Simulation summary

* 4H-carborundum (space group P63mc), Ru incorporated on the C sublattice, 4H structure, quasi-cubic C site, q = 0, isotropic average: HSE06 (partly with r2SCAN force constants) + T-matrix and Boltzmann transport (remark: the same calculation in r2SCAN missed its lab check; from a small supercell, whose images affect the defect strongly; rough, as it relaxed to another structure than r2SCAN's; that move may be an artifact of one k-point) defect concentration nd that lowers κL by 10% at 300 K 1.1e+18 per cm³, defect concentration nd that lowers κL by 50% at 300 K 2.6e+19 per cm³
* the gas-phase dissociation NCO → CO + N, parent molecule: the neutral radical of the isocyanato ligand: r2SCAN-D4//ωB97X-D3(BJ) (remark: not checked against measurements) dissociation energy at 0 K 2.88 eV
* gaseous BF(OH2)⁻, doublet, in loosely held pieces, anion of: aquafluoroboron: ωB97X-D3(BJ) ZPE 0.542 eV, ω_min (harmonic) 69 cm-1, highest harmonic frequency ω_max 4260 cm-1
* Si(110)-Cl surface, reaction H(g) + Cl* → HCl(g) (abstraction by a radical) at a surface Si atom, periodic surface cell, 1.25 nm²: HSE06-D3(BJ)//r2SCAN+rVV10 with a CCSD(T) cluster correction (remark: r2SCAN+rVV10 missed its lab check on barriers; includes the strain of a crowded layer) Ea (relative to the adsorbed state) 0.43 eV, ETS − E(separated reactants) 0.44 eV, reverse reaction barrier relative to the adsorbed product state 1.54 eV, energetic span of the reaction path, desorption included (largest rise from any state to a later one) 0.44 eV
* bilayer MoSSe with the Se–Se interface (S–Mo–Se/Se–Mo–S) and AbA BcB stacking, notation starts at the bottom, capitals mark anions, charge added by symmetric dual gating, carriers thermalized at 300 K, structure kept fixed: r2SCAN+rVV10 (remark: not checked against measurements) fraction of carriers in layer 1 from the bottom at an electron density of 0.3×10¹³ cm⁻² 0.59, fraction of carriers in layer 2 from the bottom at an electron density of 0.3×10¹³ cm⁻² 0.41, fraction of carriers in layer 1 from the bottom at an electron density of 1×10¹³ cm⁻² 0.57, fraction of carriers in layer 2 from the bottom at an electron density of 1×10¹³ cm⁻² 0.43, fraction of carriers in layer 1 from the bottom at an electron density of 3×10¹³ cm⁻² 0.54, fraction of carriers in layer 2 from the bottom at an electron density of 3×10¹³ cm⁻² 0.46
* a-Ga2O3, O atom (bonded to 3 Ga; 3.82 Å from the defect) at interstitial H (charge +1; as a hydroxyl; nearest metals Ga at 2.5 Å, Ga at 2.6 Å, Ga at 2.9 Å, Ga at 3.0 Å and Ga at 3.3 Å): LAK on r2SCAN geometries (remark: such values missed their lab check; a learned potential made the glass) C_Q (e²qQ/h) of ¹⁷O 5.18 MHz
* second intermediate in the aqueous cleavage of the Si-Ge bond of Si(GeH3)(OH)2-GeH3 (a cluster model of SiGe) by HF with HCl, 3 further explicit waters, etchant at 1 mol/L, its parts already together, associative path; at this point: with the bond broken and a new group on the center: B3LYP-D4/C-PCM distance between the central Si and the leaving Ge 4.208 Å, new-bond length d(Si–F) 1.622 Å, angle between the newly formed bond and the leaving-group bond 79 degrees
* gaseous C6F5⁺, singlet, cation of: pentafluorophenyl radical: B2GP-PLYP-D3(BJ)//ωB97X-D3(BJ) (remark: a ground state's spin is unsure) triplet energy relative to the singlet (without ZPE) 0.01 eV
* the aqueous cleavage of the Si-Si bond of SiH2(OH)-SiH2SiH3 (a cluster model of silicon) by HF, 3 further explicit waters, etchant at 1 mol/L, associative path: LC-ωPBE-D3(BJ)/SMD//B3LYP-D4 (remark: this method missed its lab check) ΔG of the reactant complex vs. separated reactants (25 °C) 21.3 kJ/mol, ΔG‡(TS1) vs. separated reactants (Si–F formation + H transfer, 25 °C) 59.3 kJ/mol, Gibbs free energy of the first intermediate (adduct) relative to the separated reactants at 25 °C 51.9 kJ/mol, ΔG(separated reactants → TS2) for Si–Si bond cleavage at 25 °C 94.1 kJ/mol, Gibbs energy of the 2nd intermediate with respect to the infinitely separated reactants at 25 °C (bond ruptured, new group attached to the centre) 80.1 kJ/mol, G_rel of the product complex (25 °C, reference: infinitely separated reactants) -82.7 kJ/mol
* Ru(tmm) adsorbed on Ru(10-11), tmm: trimethylenemethane: rev-vdW-DF2 (remark: this method missed its lab check) formation energy, ΔE_form, using solid Ru, CH4 gas and H2 gas as references 2.92 eV
* monoclinic ZrO2(-111) hydroxylated to 4.5 bridged OH groups/nm², surface O atom (bonded to H and Zr; accepting an H bond from N; 0.4 Å above the adsorbate-free surface's top heavy atom) beside intact adsorbed SiMe3(NHSiMe3), adsorbed at an areal density of 0.75/nm²: r2SCAN+rVV10 (remark: a bond of the surface opens) length of the O–H bond 0.96 Å, length of the O–Zr bond 2.07 Å, H···A distance as acceptor A in N–H···A 1.91 Å
* Rh2Si (101) surface (space group Pnma), outer planes as cut: Rh/Si/Rh/Rh at depths of 0.0/0.2/0.6/1.4 Å, axes: 5.5 × 3.9 × 7.4 Å: r2SCAN+rVV10//rev-vdW-DF2 (remark: not checked against measurements) work function φ 4.48 eV
* wurtzite beryllium monoxide, N incorporated on the O sublattice, charge state -1, free-carrier scattering neglected, defect concentration 1 × 10²⁰ cm⁻³: HSE06 (partly with r2SCAN force constants) + T-matrix and Boltzmann transport (remark: the same calculation in r2SCAN missed its lab check on dopants that give free carriers; the defect's scattering is probably a little low; the change in the bonds probably reaches beyond the atoms calculated) mean defect scattering rate of 3 THz phonons 0.027 ns⁻¹, mean defect scattering rate of 4 THz phonons 0.11 ns⁻¹, mean defect scattering rate of 6 THz phonons 0.75 ns⁻¹, mean defect scattering rate of 8 THz phonons 2.6 ns⁻¹, mean defect scattering rate of 12 THz phonons 23 ns⁻¹, mean defect scattering rate of 16 THz phonons 21 ns⁻¹
* an extra Pb atom in amorphous Si3N4, charge +2, Fermi level at mid-gap, mean over cells' lowest sites: r2SCAN+rVV10 on r2SCAN geometries (remark: not checked against measurements; a learned potential made the glass; the guest binds to a flaw of the glass in some cells) solution energy referenced to bulk Pb 2.36 eV, E_sol vs. isolated Pb atom -0.74 eV
* gallium mononitride (GaN), B–As defect pair (B_Ga–As_N), charge state 0: r²SCAN (remark: such values missed their lab check) initial-state N 1s core-level binding-energy shift relative to the perfect crystal, averaged over 3 atoms 2.1 Å from the defect center 0.25 eV, initial-state N 1s core-level binding energy shift relative to the pristine crystal for an atom 3.2 Å from the defect center -0.17 eV
* the gas-phase dissociation MoCl2(CO)3⁻ → MoCl(CO)3⁻ + Cl: ωB97M-V//ωB97X-D3(BJ) (remark: not checked against measurements) reaction energy for dissociation at 0 K 3.01 eV